{"formula": "Ru4GeSi3", "sg": "P4/mmm", "case": "(110) face, 4.1 Å film", "xc": "HSE", "average DOS within approximately ±0.2 eV of the Fermi level [states/eV per atom]": 0.444}
{"formula": "TaB2", "sg": "I41/amd", "case": "(110) surface, 11.2 Å film", "xc": "GGA-PBEsol", "vacuum work function [eV]": 4.3, "experiment": "TaB2 (P6/mmm): work function = 4.09 eV (298 K)"}
{"formula": "RuMoNbC", "sg": "P-6m2", "case": "(11-20) face, 7.5 Å film", "xc": "HSE", "calculated E_gap [eV]": 0.0}
{"formula": "Ga4ZnMgO8", "sg": "R3m", "case": "cadmium at the gallium position (4-fold site), 1 in 16", "xc": "r²SCAN+D3(BJ)-ATM", "total spin magnetic moment of the cell [μ_B]": 1, "largest atomic spin magnetic moment [μ_B]": 0.060}